First-principles data

Compound  Space group  Functional  Result
RbAgTeCl₆  #149  r2SCAN+rVV10 shifted to the HSE06 gap  long-wavelength refractive index 1.92; electronic part of the relative permittivity (εel) 3.67; 589 nm refractive index 2.00; Δn(λ → ∞) 0.047; birefringence at 589 nm 0.064; Abbe number Vd 15
monosodium phosphoramidate (NaPO₃NH₃)  #173  r2SCAN shifted to the HSE06 gap  long-wavelength refractive index 1.56; electronic part of the relative permittivity (εel) 2.42; 589 nm refractive index 1.57; Δn(λ → ∞) 0.047; birefringence at 589 nm 0.048; Abbe number Vd 79
Sc₂CBr₂  #166  r2SCAN+rVV10 shifted to the HSE06 gap  long-wavelength refractive index 2.67; electronic part of the relative permittivity (εel) 7.12; 589 nm refractive index 3.60; Δn(λ → ∞) 0.255; birefringence at 589 nm 1.193; threshold energy for direct absorption of 1 per micrometer 2.01 eV
orthorhombic distrontium germanide  -  r2SCAN shifted to the HSE06 gap  long-wavelength refractive index 3.58; electronic part of the relative permittivity (εel) 12.8; 589 nm refractive index 4.18; Δn(λ → ∞) 0.077; birefringence at 589 nm 0.739; threshold energy for direct absorption of 1 per micrometer 0.85 eV